{"compound": "SrPdRuGe2 (100) surface", "space_group": "I-4m2", "system": "4.2 Å film", "method": "r2SCAN+SOC", "remark": "doubtful", "DOS within ~0.2 eV of EF [states/eV per atom]": 0.547}
{"compound": "Cu2GeSeTe2", "space_group": "Imm2", "method": "rVV10", "DOS within ~0.2 eV of EF [states/eV per atom]": 0.248}
{"compound": "Ru2IrCo (11-20) surface", "space_group": "P-6m2", "system": "4.0 Å film", "method": "DFT-HSE06", "DOS within ~0.2 eV of EF [states/eV per atom]": 0.447, "spin polarization P close to the Fermi level [%]": 1.41, "max. atomic spin moment ms [μ_B]": 2.245}
{"compound": "TiRu3Al2", "system": "(010) film, about 13 Å thick ({110} on the underlying cubic axes), with Ga for the outermost Al", "method": "DFT-PBEsol", "DOS within ~0.2 eV of EF [states/eV per atom]": 0.789}
{"compound": "Co3Ni", "space_group": "R-3m", "method": "DFT-HSE06", "DOS within ~0.2 eV of EF [states/eV per atom]": 0.421, "spin polarization P close to the Fermi level [%]": -51.93, "max. atomic spin moment ms [μ_B]": 2.097}
{"compound": "Pd2Al (001) surface", "space_group": "Pnma", "system": "3.9 Å film", "method": "DFT-r2SCAN", "remark": "doubtful", "DOS within ~0.2 eV of EF [states/eV per atom]": 0.432}
{"compound": "D03 Fe3Ge (110) surface", "system": "8.0 Å film", "method": "DFT-PBEsol", "DOS within ~0.2 eV of EF [states/eV per atom]": 0.943, "spin polarization P close to the Fermi level [%]": -35.36, "max. atomic spin moment ms [μ_B]": 2.587}
{"compound": "Hf2Nb2C3 (001) surface", "space_group": "C2/m", "system": "10.7 Å film", "method": "DFT-r2SCAN", "DOS within ~0.2 eV of EF [states/eV per atom]": 0.517}